When Fe2CsSe3 in Cmcm is calculated with r²SCAN+rVV10, the field gradient Vzz (Cs) is -1.48 ×10²¹ V/m², the field gradient's asymmetry (Cs) is 0.95, the quadrupole coupling size (Cs) is 0.123 MHz, the highest NQR line (Cs) is 0.024 MHz, the field gradient Vzz (Fe) is 3.42 ×10²¹ V/m² and the field gradient's asymmetry (Fe) is 0.71.
When C20H16Cu2N4O21V8 in P-1 is calculated with r²SCAN+rVV10, the hole mass within layers is 2.1 m_e, the hole density of states mass is 2.6 m_e, the effective density of valence states at 300 K is 1.1e+20 per cm³, the distance to the next valence band of its spin is 0.12 eV and the distance to the valence top of the other spin is 1.40 eV.